Computed values

Calculations on Zr5Te4 [I4/m] (geometry optimized at the r²SCAN level) with LAK yield a product ρλ of resistivity and mean free path (constant mean free path, along a) of 24.6 ×10⁻¹⁶ Ω m², a product ρλ of resistivity and mean free path (constant mean free path, along c) of 26.6 ×10⁻¹⁶ Ω m² and a product ρλ of resistivity and mean free path (constant mean free path, from the conductivity's mean over directions) of 25.2 ×10⁻¹⁶ Ω m².

With r2SCAN+rVV10//rev-vdW-DF2, we obtain for splitting of chemisorbed SiH4 into adsorbed SiH3 and a hydrogen adatom on Si-terminated NiSi2(111) (remark: the same calculation in rev-vdW-DF2 missed its lab check) an activation barrier from the adsorbed reactant of 0.76 eV and an energy of the transition state relative to the gas-phase reactant of 0.56 eV.

Calculations on H bound to the V vacancy in VSi2 [P6222] (H coordination: 1 V + 2 Si) with r2SCAN meta-GGA yield a shortest H-V distance of 1.72 Å, a shortest H-Si distance of 1.78 Å and a distance of H from the nearest ideal V site (a vacated one) of 1.55 Å.

Calculations on one impact of a neutral 35 eV Ar atom on Br-Si(100)(2×1) with one Si-Br bond on each dimer atom (incident along the normal, aimed at a point 0.1 Å from the highest Si atom, on a line that passes 0.77 Å from Br 2.1 Å above the top and 0.10 Å from Si at the top, slab at 0 K, depths below the host's highest atom, negative above it) with r2SCAN molecular dynamics (remark: one trajectory, not a mean) yield a distance from the projectile to its nearest atom (at 1 fs) of 3.85 Å, a distance from the projectile to its nearest atom (at 6 fs) of 3.22 Å, a distance from the projectile to its nearest atom (at 11 fs) of 2.60 Å, a distance from the projectile to its nearest atom (at 16.2 fs) of 2.00 Å, a distance from the projectile to its nearest atom (at 22.2 fs) of 1.57 Å and a distance from the projectile to its nearest atom (at 23.8 fs) of 1.55 Å.

With HSE06 hybrid DFT, we obtain for an O atom (bonded to 1 Si at 1.62 Å and 2 In at 2.25 to 2.32 Å; 4.1 Å from the defect's centre; 0.5 Å into the amorphous InGaZnO4 from the interface) at an O vacancy with added H (charge +1; 2.8 Å into the amorphous SiO2 from the interface) in a stack of bilayer model 2 of a-SiO2 on top of a-InGaZnO4 (remark: one small model of the interface; atoms move off their sites) an intrinsic-atomic-orbital (IAO) charge of O (ground state) of -0.90 e.

With optB88-vdW//rev-vdW-DF2, we obtain for (CH3)3CNH on Si-terminated TaSi2(10-12) (remark: the same calculation in rev-vdW-DF2 missed its lab check) a formation energy (against CH4(g), NH3(g) and H2(g)) of 1.05 eV.

Calculations on interstitial-type H defect near the boundary of non-crystalline HfO2 on non-crystalline In2O3 (on the a-In2O3 side, 6.8 Å from interface 2, bonds: 1 O at charge +1, 2 In at charge -1, Fermi level at the valence band maximum of a-In2O3, chemical potential from H2 molecules) with HISS (remark: one site in one model; its depth differs with its charge; not checked against measurements) yield a formation energy (charge -1) of 4.86 eV.

With ωB97X-D3(BJ), we obtain for gaseous Ta(NtBu) (name: (tert-butylimido)tantalum) a zero-point energy of 3.455 eV.